With HSE06 hybrid DFT, we obtain for Mg on Ga's site next to N on O's site in β-Ga2O3 (space group C2/m) (charge +3, spin 1/2, on the O site with 3 Ga at a mean 1.91 Å and the Ga site with 6 O at a mean 2.00 Å, about C1 symmetry, nucleus: Mg with 5 O at 1.93 to 2.17 Å, part of the defect, 2.62 Å from the atom with the most spin) (remark: the isotropic part lacks core polarization) a magnesium-25 hyperfine interaction along the principal axis of weakest coupling of 0.30 MHz, a ²⁵Mg principal hyperfine coupling constant of intermediate magnitude of 0.57 MHz and a ²⁵Mg principal hyperfine coupling constant of largest magnitude of 0.93 MHz.